DFT results

r2SCAN meta-GGA gives SrGa2O4 (strontium gallium oxide) in P2_1/c, #14 (evaluated at temperature T = 600 K) a frequency at which the normalised accumulated lattice thermal conductivity reaches 50% of 39 cm-1 and a frequency at which the normalised accumulated lattice thermal conductivity reaches 90% of 220 cm-1.
r2SCAN meta-GGA gives ordered In0.125Ga0.875N in Cm, #8 an upper limit of the energy barrier to polarisation reversal of 360 meV atom⁻¹, an intrinsic coercive field E_c (upper bound) of 134 MV/cm and a total-energy difference E(nonpolar reference) − E(polar) of 360 meV atom⁻¹.